Computed values

| Crystal | Symmetry | System | Method | Remark | Result |
|---|---|---|---|---|---|
| AlAgSeTe | Cc | - | DFT (LDA) | - | conduction-band effective mass 0.11 m_0 |
| VWTa2 | P4/mmm | - | PET-OMAD-S (machine-learned potential) | - | E_f -0.02 eV atom⁻¹ |
| AgScBaS2Se | Cmcm | - | TASK | - | computed lowest direct bandgap 2.062 eV |
| KCsSe | P42/mmc | - | PET-OMat-S (machine-learned potential) | - | C44 1.86 GPa; νH 0.371; aggregate compressional wave velocity VP 2.515 km s⁻¹; polycrystalline transverse sound velocity 1.140 km s⁻¹; Debye temperature ΘD from the average sound velocity 106.8 K |
| Ca2K2SbAs | P4mm | - | MACE-MPA-0+D3(BJ) (machine-learned potential) | - | arithmetic mean of the Voigt and Reuss shear moduli 12.41 GPa; E_Hill 32.24 GPa; C11 52.90 GPa; C12 12.31 GPa; C13 18.17 GPa; C33 38.79 GPa |
| InAuMg | F-43m | - | PET-OMAD-S (machine-learned potential) | - | aggregate compressional wave velocity VP 3.365 km s⁻¹; polycrystalline transverse sound velocity 1.606 km s⁻¹; Debye temperature ΘD from the average sound velocity 191.4 K |
| Al3Pd2Y | P6/mmm | (10-10) plane strained biaxially by -1.5% | hybrid DFT (HSE06) | without LO-TO splitting | highest Γ-point phonon frequency 457 cm^-1 |
| Lu3FeSb | Pm-3m | - | DFT (LDA) | - | E_f -0.25 eV atom⁻¹ |